We ran r2SCAN on VSn (P6/mmm) and found that its total m<sub>s</sub> (with SOC) is 0.39 μB per formula unit.

When Fe<sub>2</sub>SbAs<sub>3</sub> (Pm) is calculated with r2SCAN, the total m<sub>s</sub> (with SOC) is 0.93 μB per formula unit.

When Rb<sub>2</sub>Pu<sub>3</sub>Se<sub>6</sub> (C2/m) is calculated with r2SCAN+rVV10, the total m<sub>s</sub> (with SOC) is 13.58 μB per formula unit.

We ran r2SCAN+U on YNp<sub>2</sub>O<sub>6</sub> (P-1) and found that its total m<sub>s</sub> (with SOC) is 4.78 μB per formula unit.

When Cs<sub>5</sub>BaI<sub>8</sub> (I-4) is calculated with r2SCAN+rVV10, the total m<sub>s</sub> (with SOC) is 0.82 μB per formula unit.

We ran r2SCAN on Hf<sub>2</sub>NbFe<sub>5</sub>B<sub>2</sub> (P4/mbm) and found that its total m<sub>s</sub> (with SOC) is 1.12 μB per formula unit.

We ran r2SCAN on Sc<sub>5</sub>IrIn<sub>4</sub> (P4/mmm) and found that its total m<sub>s</sub> (with SOC) is 0.49 μB per formula unit.

When HfCoIn (P-62m) is calculated with r2SCAN, the total m<sub>s</sub> (with SOC) is 0.29 μB per formula unit.

When K5Hg3F12 (P-62m) is calculated with r2SCAN, the total m<sub>s</sub> (with SOC) is 0.97 μB per formula unit.

We ran r2SCAN+U on Rb<sub>4</sub>KPu<sub>3</sub>O<sub>12</sub> (I4/m) and found that its total m<sub>s</sub> (with SOC) is 4.68 μB per formula unit.

We ran r2SCAN on YV<sub>6</sub>Sn<sub>4</sub>Ge<sub>2</sub> (P6/mmm) and found that its total m<sub>s</sub> (with SOC) is 1.05 μB per formula unit.

When Sc<sub>8</sub>GaSn<sub>2</sub> (C2/m) is calculated with r2SCAN, the total m<sub>s</sub> (with SOC) is 1.86 μB per formula unit.

When Rb3U2Ge2O11 (P21/c) is calculated with r2SCAN+U, the total m<sub>s</sub> (with SOC) is 0.94 μB per formula unit.

When Hf<sub>4</sub>AuC<sub>2</sub>S (P-6m2) is calculated with r2SCAN, the total m<sub>s</sub> (with SOC) is 0.30 μB per formula unit.

When Ce<sub>4</sub>RuPt<sub>3</sub> (Pmm2) is calculated with r2SCAN, the total m<sub>s</sub> (with SOC) is 2.63 μB per formula unit.

We ran r2SCAN on Sr<sub>2</sub>CaBiO<sub>6</sub> (P2<sub>1</sub>/c) and found that its total m<sub>s</sub> (with SOC) is 1.00 μB per formula unit.

When Ba<sub>2</sub>Ca<sub>4</sub>Bi<sub>3</sub>F<sub>2</sub> (I4/mmm) is calculated with r2SCAN+rVV10, the total m<sub>s</sub> (with SOC) is 0.92 μB per formula unit.

When Hf<sub>3</sub>Pd<sub>2</sub>Zn (P4mm) is calculated with r2SCAN, the total m<sub>s</sub> (with SOC) is 0.51 μB per formula unit.

We ran r2SCAN+U+rVV10 on Fe5(TeO3)6Cl2 (P1) and found that its total m<sub>s</sub> (with SOC) is 13.99 μB per formula unit.

We ran r2SCAN on LaPd<sub>4</sub>Bi (F-43m) and found that its total m<sub>s</sub> (with SOC) is 0.00 μB per formula unit.

We ran r2SCAN on Sc6AlTe2 (P-62m) and found that its total m<sub>s</sub> (with SOC) is 1.38 μB per formula unit.

We ran r2SCAN on Sr<sub>8</sub>PtIn<sub>2</sub> (C2/m) and found that its total m<sub>s</sub> (with SOC) is 0.50 μB per formula unit.

We ran r2SCAN on Hf<sub>4</sub>Fe<sub>5</sub>Al (P4/mmm) and found that its total m<sub>s</sub> (with SOC) is 2.49 μB per formula unit.

When MoNi<sub>3</sub>Pt<sub>2</sub> (C2/m) is calculated with r2SCAN, the total m<sub>s</sub> (with SOC) is 1.09 μB per formula unit.

When Y6IrI10 (P-1) is calculated with r2SCAN+rVV10, the total m<sub>s</sub> (with SOC) is 0.95 μB per formula unit.

When La<sub>5</sub>In<sub>2</sub>Sn (I4/mcm) is calculated with r2SCAN, the total m<sub>s</sub> (with SOC) is 0.36 μB per formula unit.

When Sc7Bi (Fm-3m) is calculated with r2SCAN, the total m<sub>s</sub> (with SOC) is 3.05 μB per formula unit.

We ran r2SCAN on FeCuSb (R3m) and found that its total m<sub>s</sub> (with SOC) is 2.70 μB per formula unit.

We ran r2SCAN on Rb<sub>2</sub>ScTe<sub>3</sub>O<sub>12</sub> (R-3m) and found that its total m<sub>s</sub> (with SOC) is 1.00 μB per formula unit.

When Am<sub>5</sub>Ta<sub>2</sub>O<sub>12</sub> (C2/m) is calculated with r2SCAN, the total m<sub>s</sub> (with SOC) is 30.17 μB per formula unit.

When Cs<sub>3</sub>PoF<sub>8</sub> (I-42m) is calculated with r2SCAN, the total m<sub>s</sub> (with SOC) is 0.99 μB per formula unit.

When Mn<sub>3</sub>IrGe (P2<sub>1</sub>3) is calculated with r2SCAN, the total m<sub>s</sub> (with SOC) is 3.49 μB per formula unit.